compound	space group	system	functional	remark	result
GaMo4Te4Se4	F-43m	-	r2SCAN+rVV10	-	calculated bandgap 0.31 eV
monoclinic W2ScCuO8	C2/c	-	HSE	-	calculated Eg (direct) 2.04 eV
TlSmTe2	R-3m	(0001) surface, atoms: as cut	r2SCAN+rVV10	4f levels left out	semilocal ionisation potential IP = E_vac − EV 2.73 eV; electron affinity (semilocal DFT) 2.04 eV
monoclinic thulium(III) carbodiimide	-	-	HSE	4f levels left out	calculated bandgap 3.57 eV
hexagonal Cu17Sc2	P63/mmc	-	r²SCAN	-	magnetic moment 0.00 μB per atom
monoclinic Nb4Ti8Ge8H	Pm	without spin polarization	r²SCAN	-	V/N 15.5 Å³/atom
rhombohedral lanthanum gallium oxide	-	-	the study of doping limits (r2SCAN, against HSE06's band edges)	-	n-type doping limit below the conduction band minimum 1.24 eV; p-type doping limit above the VBM 1.20 eV
tetragonal Ti4LiN5	I4/m	-	r²SCAN	-	bulk resistivity times mean free path, ρ0λ 12.8 10⁻¹⁶ Ω m²; ρλ along the best axis 8.7 10⁻¹⁶ Ω m²; ρλ figure of merit along the least favorable axis 16.9 10⁻¹⁶ Ω m²; signed spin polarisation of the current (majority +, minority −) 0.00 %
Tl2Cu2SnTe4	Ibam	(100) surface	r2SCAN+rVV10	-	E_surf 0.32 J/m²
rhombohedral MgBi2Te4	R-3m	neutral Va_Te center	r²SCAN	-	total magnetic moment difference (cell with one vacancy minus perfect cell) 0.00 Bohr magnetons
hexagonal AlTiZr	P63/mmc	(10-13) slab	r²SCAN	-	work function 3.78 eV
TaNb7	I4/mmm	-	r²SCAN	-	V/N 18.0 Å³/atom